Simulation summary

According to optB88-vdW//r2SCAN+rVV10, the reaction N-H* + Mo(NtBu)2(NMe2)2 → N-Mo(NtBu)2(NMe2)* + HNMe2 (Mo(NtBu)2(NMe2)2 = bis(tert-butylimido)bis(dimethylamido)molybdenum) at a full inhibitor layer of acetic acid (bound by AcOH + NH2* → C2H3O2* + NH3; 4.3 per nm²), less one molecule per cell, on amorphous Si3N4 with surface densities of 4.3 NH2 and 4.3 NH per nm² (simulation cell cross-section 1.16 nm²) (remark: not checked against measurements; its edge-sharing tetrahedra may be unusually reactive; one patch of a glass that a learned potential made; the slab has a lower form) has a ΔE, separated reactants → adsorbed products of 0.08 eV.

At the rev-vdW-DF2 level, H abstraction from adsorbed SiHOC(CH3)(CHC(CH3)(O)), giving SiOC(CH3)(CHC(CH3)(O))* + H*, on Ni/Si-terminated NiSi(111) (remark: not checked against measurements; the surface itself rearranges) shows a reaction energy with each species adsorbed separately of -0.33 eV.

According to GGA-PBEsol, B2 LuMg (Pm-3m) has a length of lattice vector a of 3.678 Å. As measured, it has a = 3.727 Å (CsCl type, 298 K).

According to r²SCAN, TaC (Fm-3m) has an average Bader atomic charge, Ta of 1.94 e and an average Bader atomic charge, C of -1.94 e.

According to rev-vdW-DF2, the reaction CH3NH* → CH3* + NH* on Al/Sc-terminated Al3Sc(111) has a TS C···N distance (bond cleavage) of 2.16 Å, a magnitude of the imaginary frequency at the transition state in the rigid-slab approximation of 491 cm⁻¹, a q_Bader(ads) at the TS of -1.36 e and a zero-point energy correction to the forward activation energy of -0.16 eV.

At the r2SCAN on r2SCAN+rVV10 geometries level, a surface Ir atom (bonded to 9 Ir, and to Ta of the adsorbate; 0.1 Å above the adsorbate-free surface's top heavy atom) beside the adsorbed product of the step TaCl5 → TaCl4* + Cl* on bare (111)-oriented iridium surface (adsorbate coverage of 0.98 per nm²) (remark: the product may have lower forms) shows a net Bader charge of the iridium atom in the ground state of -0.38 e and an atoms-in-molecules (AIM) charge on Ir with the core vacancy present and its charge counted of -0.50 e.

At the r²SCAN level, an O atom (bonded to 1 In, 1 Ga and 2 Zn; 3.43 Å from the defect) at an O vacancy (charge +2; the missing O was bonded to 1 Ga and 3 Zn; nearest metals Zn at 2.1 Å, Zn at 2.6 Å, Zn at 2.7 Å, Ga at 2.9 Å and In at 3.5 Å) in amorphous InGaZnO4 (remark: not checked against measurements; a learned potential made the glass; without the cell's charged background, about 0.2 eV higher per unit of positive charge; with the core hole its sign may differ) shows an initial-state chemical shift of the O 1s binding energy from its mean in the defect-free film of 0.77 eV and an initial-state O 1s core-level binding energy shift relative to the same atom in the defect-free structure of 0.06 eV.

At the r2SCAN+rVV10 on rescaled rev-vdW-DF2 geometries level, B_Ti in Ti5Si3(0001) (Si/Ti-terminated, site depth 0.2 Å) (structural relaxation displaces boron from the site) (remark: the same calculation in rev-vdW-DF2 missed its lab check on pure metals; the slab may have a lower magnetic state) shows a ΔE_sub (B from BH3(g) − 3/2 H2(g), Ti to Ti(s)) of 0.62 eV and a segregation energy relative to the equivalent site 5.1 Å below the surface (negative if this site is favored) of -1.69 eV.

According to transition-state theory on PBE0-D3(BJ) with Lindemann falloff, the gas-phase reaction Al(CH3CH(CH2)CH3)2(acac) → Al(CH3CH(CH2)CH3)(acac)(CH3) + CH3CHCH2 (acac: acetylacetonate) (remark: the same calculation in ωB97M-V missed its lab check on main-group rates) has a common logarithm of the gas-phase rate coefficient in s⁻¹ at 300 °C, N2 pressure 100 Pa of -8.3.

According to rev-vdW-DF2, the surface reaction O2(ads) → 2 O(ads) on Rh(111) with 1.9 preadsorbed EtCp ligands per nm² (cell cross-section 1.57 nm^2) (remark: this method missed its lab check on clean surfaces' barriers; any barrier to entering the layer is left out) has a TS energy vs. gas-phase reactant of -1.90 eV.

According to r²SCAN, interstitial F in W (Pm-3n) (most stable site, F next to 5 W, F taken from F2 gas) (remark: not checked against measurements) has a solution energy E_sol excluding zero-point energy of 2.01 eV and a ZPE-corrected solution energy of 2.06 eV.

At the r²SCAN level, an O atom (bonded to 2 In and 2 Ga; 2.84 Å from the defect) at interstitial H (charge -1; as H on metal; nearest metals Zn at 1.6 Å, In at 2.2 Å, Ga at 2.2 Å, Ga at 3.3 Å and Zn at 3.6 Å) in amorphous mixed oxide of indium, gallium and zinc in the atomic proportions 1:2:1 (remark: such values missed their lab check; a learned potential made the glass; usually not the lowest form at this charge; includes a lasting rearrangement of the glass) shows a ¹⁷O quadrupole coupling C_Q (eQV_zz/h) of 4.21 MHz and an electric-field-gradient (EFG) asymmetry η of 0.32.